* Y2FeIrGa4(110) surface (Amm2), 8.9 Å film: HISS (remark: not the ground state) electronic density of states near the Fermi level (within about 0.2 eV) 0.313 states/eV per atom, spin polarisation in the vicinity of the Fermi level 11.78 %, maximum local spin moment 3.070 Bohr magnetons